DFT results

LAK on r²SCAN geometries gives W_Mg-doped MgZnO2 (Pmc21) at 6.25% site fraction, 1.3×10²¹ W/cm³ (ordered alloy, periodic array of neutral dopants, at the undoped r2SCAN lattice, site symmetry m, no spin-orbit coupling) (remark: not checked against measurements; another form is close in energy, and other methods may prefer it) a theoretical mean energy of the minority-spin in-gap impurity band above the valence band maximum of 2.77 eV, a theoretical low-energy edge of the spin-minority impurity band (IB) in the forbidden gap, measured from the VB top of 2.38 eV, a theoretical top of the minority-spin in-gap impurity band relative to the VBM of 2.87 eV, a filling fraction of the minority-spin dopant-induced band in the bandgap of 100 %, a percentage tungsten character of the dopant-induced in-gap band in the minority spin channel of 25 % and a fraction of the minority-spin in-gap impurity band localized on the nearest neighbors of W of 15 %.
HSE06 hybrid DFT predicts that Sc(Hf) in ferroelectric orthorhombic HfO2 (charge +1, spin 1, about C1 symmetry) (remark: a lower, rearranged state exists; the electron may be partly the host's own) has a summed spin population Σρ(Hf) of -0.06 electrons, a summed spin population Σρ(O) of 2.07 electrons and a summed spin population Σρ(Sc) of -0.02 electrons.
r²SCAN ΔSCF on r²SCAN+rVV10 geometries gives a C atom (in CHCuO2; bonded to H, 2 O and Cu) of the adsorbed product of the step O-Cu(hfac)* + HCOOH → O-Cu(O2CH)* + Hhfac (earlier: Cu(hfac)2 binds at O-H and loses hfac as Hhfac) on α-cristobalite SiO2(101) slab with single (Q3) silanols at a coverage of 4.9 nm⁻² (coverage 0.61 per nm²) (remark: not checked against measurements; the product may have lower forms) an initial-state contribution to the C 1s core-level shift relative to C bonded to H and 2 O in gaseous HCOOH of 0.33 eV.
HSE06 hybrid DFT predicts that Si in place of C close to the boundary between the SiO2 film and the 4H-SiC(11-20) substrate (0.5 Å into the 4H-SiC from interface 1, at a site bonded to 4 Si) (remark: one site in one model; this method missed its lab check; includes rebonding) has a total mass-weighted displacement, +2/0 of 6.6 amu^½ Å.
r²SCAN + one-dimensional multiphonon theory with HSE06 coupling gives a nearest-neighbor Ge(Si)–N(Si) pair in Si (net spin 0 μB at charge +1 and 1 μB at charge 0) (remark: the carrier changes its orbital on the way; such values missed their lab check badly, and real capture can be far faster) a direct multiphonon hole capture cross-section at 300 K, charge state 0 of 1.9e-15 cm².
PW6B95-D3(BJ)//ωB97X-D3(BJ) predicts that the pre-reactive complex for gas-phase ligand exchange between AlH(CH3)2 and BBr3 to form AlH(CH3)Br and BBr2CH3 (singlet) (remark: not checked against measurements) has a 298 K enthalpy referenced to the isolated reactants of -132.4 kJ/mol.
PBEsol on HSE06 geometries gives a nearest-neighbor Sn(Ge)–V(Si) pair in zinc-blende Si0.5Ge0.5 (an ordered alloy, charge 0, spin 1, about C3v symmetry, nucleus: Ge with 3 Si at 2.40 to 2.45 Å, with the most spin, mean of 3 alike) (remark: the ground state is unsure; probably depends on the cell's size; the isotropic part lacks core polarization) a ⁷³Ge Fermi contact hyperfine interaction of -39.4 MHz and an anisotropic ⁷³Ge hyperfine coupling constant b (A∥ = a + 2b) of -4.07 MHz.
DFT (PBEsol) gives the band of the symmetric Mo-O stretch of OH bonded to three Mo (one mode per cell) at the reacting site after the step H2O → OH* + H* (H2O dissociates at a bond to H) on Mo(110)-(2×1)-O with O in threefold hollows at half-monolayer coverage (1.1 nm² cell) (remark: such values missed their lab check in r2SCAN+rVV10; the product may have lower forms) a band position (harmonic approximation) of 499 cm⁻¹.